Calculated properties

When ordered TiNCl0.5Br0.5 (Pmm2, No. 25) is calculated with hybrid DFT (HSE06), the computed min. direct gap is 1.593 eV.
We ran DFT (LDA) on the (11-20) surface of CdPbSeTe (R3m, No. 160) (6.4 Å thick film) and found that its computed min. direct gap is 1.758 eV.